Calculated properties

## TiTa2O6 (P42/mnm, no. 136), neutral V_Ti, supercell of 36 atoms
DFT (r2SCAN) results
electronic density of states near the Fermi level (within about 0.4 eV): 0.211 states/eV per atom
spin polarization near the Fermi level: 55.13 %
total magnetization of the cell: 4 μB
largest on-site spin moment: 0.874 μB

## cubic FeBaO3, Ni_Fe, site fraction 1/7
DFT (r2SCAN) results
remark: doubtful: the cells may differ in a second way, such as a distortion that only some of them made, so their differences needn't come from the stated change
substitutional energy: 1.9 eV

## Sc2S2BrI, neutral V_Sc (next to 2 I and 4 S) in a sheet, 36-atom supercell, elemental reference states
DFT (PBEsol) results
energy of formation: 7.7 eV

## Nb6CN2 (P-31m), (10-10) surface, 9.2 Å film
rev-vdW-DF2 results
vacuum work function: 3.9 eV

## GaIn2Sb3 (C2/m, no. 12), Cd_Ga, site fraction 1/4
DFT-LDA results
electronic density of states near the Fermi level (within about 0.4 eV): 0.392 states/eV per atom

## AgCu2Al2 (P4/mbm)
PET-MAD-S 1.6 (machine-learned potential) results
mean atomic volume: 14 Å^3/atom

## Ni2IrSb6 (P-31m, no. 162), Pt_Ni, site fraction 1/6
DFT (r2SCAN) results
electronic density of states near the Fermi level (within about 0.4 eV): 0.305 states/eV per atom

## ordered SnS1.25Te0.75 (P3m1, no. 156), Sb_S (site 4 of 5), site fraction 1/15
r2SCAN+D3(BJ) results
electronic density of states near the Fermi level (within about 0.4 eV): 0.318 states/eV per atom

## InMg2PN4 (Pmn21, no. 31)
DFT-LDA results
calculated band gap: 1.9 eV

## ZnCu2SiSe3Te (Cm, no. 8)
r2SCAN+D3(BJ)-ATM results
calculated max. energy gap near E_F: 0.726 eV
calculated HOMO-LUMO gap: 0.726 eV

## AlInSe3 (R3m, no. 160)
DFT-LDA results
frequency of the lowest Γ-point optical mode (negative values denote imaginary frequencies): 35.88 cm⁻¹

## MoWTa2Se8 (P3m1, no. 156), I_Se (site 1 of 8), site fraction 1/24
r2SCAN+D3(BJ) results
electronic density of states near the Fermi level (within about 0.4 eV): 0.324 states/eV per atom